With HSE, we obtain for a Si atom (bonded to 3 O at 1.62 to 1.65 Å and 1 Si at 2.41 Å; 1.3 Å from the defect's centre; 3.6 Å into the amorphous SiO2 from the interface) at an O vacancy (charge 0; 4.3 Å into the amorphous SiO2 from the interface) in a stack of SiO2 on GaN(1-100) (remark: one small model of the interface) a ground-state intrinsic atomic orbital charge q_IAO of Si of 1.41 e.
Calculations on a Si atom (bonded to 1 O at 1.62 Å, 2 N at 1.70 to 1.78 Å and 1 Cl at 2.07 Å; bonded to the added Cl; 4.1 Å into the amorphous Si4O5N2 from the interface) at a Si dangling bond (backed by two N and one O) with added Cl (charge 0; 4.2 Å into the amorphous Si4O5N2 from the interface) in a stack of Si4O5N2 on Si(001) with HSE (remark: one small model of the interface) yield a ground-state intrinsic atomic orbital charge q_IAO of Si of 1.52 e.